{"formula": "4H-CSi", "case": "Ni on the Si site (Ni_Si), 4H polytype, hexagonal (h) Si site, charge -1, 3 unpaired electrons", "xc": "PBEsol (partly with r²SCAN force constants) + T-matrix", "remark": "not checked against measurements; the defect's scattering is probably a little low; a weak resonance can come from the cell's size; leaves out scattering by the defect's spin or reorientation; from a small supercell, whose images affect the defect strongly", "frequency of resonant phonon scattering [THz]": 5.6}